Calculated properties

PBEsol predicts that a 2D form of Si<sub>4</sub>H (Cl substitution at the outermost H sites) has a CBM depth below vacuum of 4.7 eV.

PBE gives a 2D form of ZrPbS<sub>2</sub>F<sub>2</sub> (remark: doubtful) a CBM depth below vacuum of 4.7 eV.